Computed values

Formula & Symmetry & Method & E_f [eV/atom] \\
\hline
triclinic C30H38N6O4 & P-1 & r²SCAN+rVV10 & -0.18 \\
rhombohedral BaNi2Rh & R3m & r²SCAN & -0.05 \\
orthorhombic FrScF4 & Cmcm & r²SCAN & -3.86 \\
triclinic Ag2Se2O7 & P-1 & r²SCAN & -0.52 \\
rhombohedral Mg3Ni2In2 & R-3m & r²SCAN & -0.18 \\
RbK3Zn2H8 & P-3m1 & r²SCAN & -0.27 \\
orthorhombic Ba3Sn5 & Fdd2 & r²SCAN & -0.68 \\
monoclinic TaCoIr & C2/m & r²SCAN & -0.45 \\
monoclinic C5H4NO3PSn & P2_1/c & r²SCAN+rVV10 & -0.63 \\
rhombohedral Mo8Ga40C & R-3 & r²SCAN & -0.05 \\
MgMn4O8 & C2/m & r²SCAN+U & -2.06 \\
Ba2PdSi & Amm2 & r²SCAN & -0.58 \\
Ca2LaZn3 & Cmmm & r²SCAN & -0.27 \\
monoclinic Ba4SrIr & C2/m & r²SCAN & -0.11 \\
rhombohedral Na2BaCaCl6 & R3 & r²SCAN+rVV10 & -2.55 \\
monoclinic Tb2Pt9Ge3 & C2/c & r²SCAN & -0.84 \\
tetragonal Sc2Ni2In & P4/mbm & r²SCAN & -0.53 \\
monoclinic Na4CaGe2Se6 & C2 & r²SCAN+rVV10 & -1.18 \\
SrLaCuSe2S & Cmcm & r²SCAN+rVV10 & -1.87 \\
orthorhombic Ti6CrFe5 & Immm & r²SCAN & -0.16 \\
hexagonal Ba9In3N2 & P6_3/mmc & r²SCAN & -0.54 \\
cubic Na6FeBr2Cl6 & Fm-3m & r²SCAN+U+rVV10 & -1.82 \\
monoclinic Zr2Pd4Pt & C2/m & r²SCAN & -0.84 \\
Mg2MnNbN4 & P2/m & r²SCAN & -1.01 \\